Computed values

- amorphous InGaZnO4 of low density (4.75 g/cm³), 8 O atoms (those within 4 Å of the defect) at an O vacancy (charge +2; the missing O was bonded to 2 In and 1 Zn; nearest metals Zn at 2.4 Å, Zn at 2.8 Å, In at 2.9 Å, Ga at 3.9 Å and Zn at 4.0 Å): DFT-r2SCAN (remark: not checked against measurements; a learned potential made the glass; includes a lasting rearrangement of the glass; without the cell's charged background, about 0.2 eV higher per unit of positive charge) initial-state contribution to the mean oxygen 1s binding-energy shift from the same atoms in the absence of the defect 0.27 eV